Calculated properties

Compound; Space group; Case; Method; Result; experiment
Ni4GeSi3; R3, No. 146; -; PET-OMat-S (machine-learned potential); minimum optical phonon frequency ω_min at the Γ point (imaginary modes negative) 104.7 cm⁻¹; -
TiGa3; Pm-3m; -; PBEsol; minimum optical phonon frequency ω_min at the Γ point (imaginary modes negative) 146.4 cm⁻¹; -
SnP3; R-3m; +4.5% uniaxial strain along [0001], other dimensions held; PBE; minimum optical phonon frequency ω_min at the Γ point (imaginary modes negative) 72.39 cm⁻¹; -
AlN; F-43m, No. 216; +2% biaxial strain parallel to (111); PW91; "minimum optical phonon frequency ω_min at the Γ point (imaginary modes negative) 599.6 cm⁻¹; ε_∞ (isotropic average) 4.661; orientationally averaged refractive index in the long-wavelength limit 2.159; double refraction (n_e − n_o) -0.022"; "unstrained AlN (P63mc): refractive index 2.1; unstrained AlN (zinc blende, F-43m): electronic permittivity 4.2"
BaBiO2Cl; Cmcm, No. 63; -1% biaxial strain parallel to (001); PET-OMat-S (machine-learned potential); minimum optical phonon frequency ω_min at the Γ point (imaginary modes negative) 72.38 cm⁻¹; -
CsHg4As3; P4/mmm, No. 123; -; PET-MAD-S 1.6 (machine-learned potential); minimum optical phonon frequency ω_min at the Γ point (imaginary modes negative) -34.12 cm⁻¹; -
Li2CdPb; Fm-3m, No. 225; at the lattice parameters of Li2MgPb; PBEsol; minimum optical phonon frequency ω_min at the Γ point (imaginary modes negative) 72.08 cm⁻¹; -
CsCl-type LiAg; Pm-3m; +1% uniaxial strain along [110]; PBEsol; minimum optical phonon frequency ω_min at the Γ point (imaginary modes negative) 334.9 cm⁻¹; -
NbTaSi4; F222, No. 22; -; PET-OMat-S (machine-learned potential); minimum optical phonon frequency ω_min at the Γ point (imaginary modes negative) 150.3 cm⁻¹; -
LiCuHgI4; P222, No. 16; -; MACE-MPA-0 (machine-learned potential); minimum optical phonon frequency ω_min at the Γ point (imaginary modes negative) 29.53 cm⁻¹; -
InGaN2; P3m1, No. 156; -0.75% biaxial strain parallel to (0001); GFN1-xTB (tight binding); minimum optical phonon frequency ω_min at the Γ point (imaginary modes negative) 78.77 cm⁻¹; -
Li6SbBi; R-3m; -; PET-OMAD-S+D3(BJ) (machine-learned potential); minimum optical phonon frequency ω_min at the Γ point (imaginary modes negative) 62.05 cm⁻¹; -
Zn3S2Te; I-4m2, No. 119; -; PET-OMAD-S (machine-learned potential); minimum optical phonon frequency ω_min at the Γ point (imaginary modes negative) 57.87 cm⁻¹; -
SnGeS4; I-4; -; PET-OMAD-S (machine-learned potential); minimum optical phonon frequency ω_min at the Γ point (imaginary modes negative) 76.48 cm⁻¹; -
CsRbPb2F6; P4/mmm, No. 123; -; PET-MAD-S 1.6 (machine-learned potential); minimum optical phonon frequency ω_min at the Γ point (imaginary modes negative) -64.71 cm⁻¹; -
GeC; P3m1, No. 156; -4.5% biaxial strain in (0001), no Poisson relaxation; r²SCAN; "minimum optical phonon frequency ω_min at the Γ point (imaginary modes negative) 59.31 cm⁻¹; ε_∞ (isotropic average) 7.177; orientationally averaged refractive index in the long-wavelength limit 2.679; double refraction (n_e − n_o) 0.138"; -